Computed values

[evGW0@r2SCAN] SnHfGe2O8 in Pmmm: calculated direct gap Eg,dir = 3.641 eV
[PBEsol] AgZnAsSe4 in I-4: effective mass of electrons = 0.09 m_0